Calculated properties

Crystal  Symmetry  System  Method  Remark  Substitution energy [eV]
Cu2ZnGeTe4  I-42m  Pb substituting for Ge, 1 in 4  DFT (r2SCAN)  -  0.02
D03 Fe3Ga  Fm-3m  Mo substituting for Ga, 1 in 8  rMS-RPBEl  doubtful: it includes the strain energy of another functional's geometry  0.56
rock-salt magnesium selenide  Fm-3m  Ni_Mg center, 1-in-27 replacement  AM05  doubtful: it includes the strain energy of another functional's geometry  3.41
hexagonal Hf5 N6 Ti1  P-6m2  vanadium atom occupying a Ti lattice site, 1-in-4 replacement  PET-MAD-S 1.6 (machine-learned potential)  -  1.56